DFT results

A Sb dopant on a vanadium site in ilmenite-type CuVO$_3$ (space group R-3) (substituted fraction x = 1/8) was studied in DD-r2SCANH, where its calculated widest gap near the Fermi level equals 0.819 eV and its calculated gap between filled and empty levels equals 0.819 eV.
Ag substituting for Cu in YCuSnS3 (space group Ama2) (1 in 6) was studied in r2SCAN+rVV10 (remark: doubtful: it includes the strain energy of another functional's geometry), where its substitution energy equals 0.51 eV.
the ZrAg$_4$ (001) surface (space group Immm) (d$_{slab}$ = 7.3 Å) was studied in vdW-DF-cx, where its work function equals 3.34 eV.
In substituting for Sn in SrCaNi4Sn2 (space group P-6m2) (1 in 8) was studied in HISS, where its density of states within about 0.4 eV of the Fermi level equals 0.451 states/eV per atom.
Within MACE-MPA-0 (machine-learned potential), the (10-10) surface of YbZnPb (space group P63mc) (8.1 Å film) is found to have a surface energy of 0.84 J/m2.
the HfW$_2$RuO$_8$ (010) surface (space group Cmm2) (d$_{slab}$ = 3.4 Å) was studied in HSE, where its ionization energy equals 7.35 eV.
Within r2SCAN+SOC, a W dopant on a Pd site in PdAl$_2$ (space group Fm-3m) (substituted fraction x = 1/16) (remark: doubtful) is found to have a density of states within about 0.4 eV of the Fermi level of 0.359 states/eV per atom.
A neutral Se monovacancy (site 2 of 4) in Mo$_3$VSe$_8$ (space group Pmm2) (24-site supercell, all Δμ = 0 relative to the elemental phases) was studied in r2SCAN+rVV10, where its formation energy equals 2.84 eV.
A neutral Al-on-Cu antisite defect (site 2 of 2) in Ti$_2$RhPtCu$_2$Al$_2$ (space group P-4m2) (32-site supercell, all Δμ = 0 relative to the elemental phases) was studied in r2SCAN+SOC (remark: doubtful: it includes the strain energy of another functional's geometry), where its formation energy equals -0.19 eV.
Within GGA-PBEsol, Fe5Pd (space group P2/m) is found to have a volume of 12.0 Å³/atom.
Within HSE, a Sc dopant on a Hf site in HfTaV$_2$Ge$_2$ (space group P4mm) (substituted fraction x = 1/4) is found to have a density of states within about 0.4 eV of the Fermi level of 0.308 states/eV per atom.
Within SCAN+rVV10, BaSrNiF$_6$ (space group P3m1) (remark: doubtful: the cell and its end members may not have kept one structure) is found to have an energy of mixing from Ba2NiF6 and Sr2NiF6 in the P-3m1 structure of 14.65 meV/atom.